Calculated properties

When interstitial hydrogen in amorphous InGaZnO4 quenched at 270 K/ps (charge: +1, geometry: hydroxyl, O–Zn: 1.91 Å, O–In: 2.19 Å, H to next O: 1.94 Å) is calculated with r2SCAN (remark: a learned potential made the glass; this method's wavenumbers just missed their lab check), the ν_O-H (harmonic) is 3543 cm⁻¹, the O-H bond length is 0.975 angstrom and the Bader charge of H is 0.61 e.